crystal	symmetry	system	functional	remark	result
TiSi2	Fddd	randomly placed V atoms on Ti sites, 11.9 per 100 lattice sites, or 36% of the Ti sites	DFT-PBEsol	-	typical nearest-neighbor distance d(V–V) 3.15 angstrom; typical distance d(V–Ti) to the closest Ti atom 3.13 angstrom; typical distance d(V–Si) to the closest Si atom 2.48 angstrom; typical nearest-neighbor distance d(Ti–Ti) 3.13 angstrom; typical distance d(Ti–Si) to the closest Si atom 2.51 angstrom; typical nearest-neighbor distance d(Si–Si) 2.48 angstrom
low-cristobalite SiO2(101) (single-silanol coverage: 4.9 nm⁻²)	-	band of the twist of CH2 bonded to C and Ru (mixed with the rock of CH2 bonded to C and Ru; 2 modes per cell) at the reacting site after the step O-H* + Ru(EtCp)(dmpd) → O-Ru(dmpd)* + EtCpH (dmpd = 2,4-dimethylpentadienyl), 1.6 nm² supercell	r2SCAN+rVV10	such values missed their lab check in r2SCAN+rVV10; the product may have lower forms	intensity-weighted average harmonic wavenumber 851 cm^-1; harmonic frequency of the deuterated isotopologue (D replacing H) 626 cm^-1
zinc-blende gallium(III) arsenide	F-43m	complex formed by N on the As site and S on the As site, charge 0, spin 1/2, about Cs symmetry, nucleus: Ga with 1 S at 2.42 Å and 3 As at 2.44 to 2.45 Å, 4.46 Å from the atom with the most spin	r2SCAN on HSE06 geometries	this charge is never the stable one; probably depends on the cell's size	local spin population from Voronoi analysis 0.028 electrons
silicon-I	-	complex formed by an In substitutional and the Cr interstitial, charge 0, spin 5/2, about C3v symmetry, nucleus: In with 4 Si at 2.45 to 2.60 Å and 1 Cr at 2.64 Å, part of the defect, 2.64 Å from the atom with the most spin	PBEsol on HSE06 geometries	-	local spin population from Voronoi analysis 0.075 electrons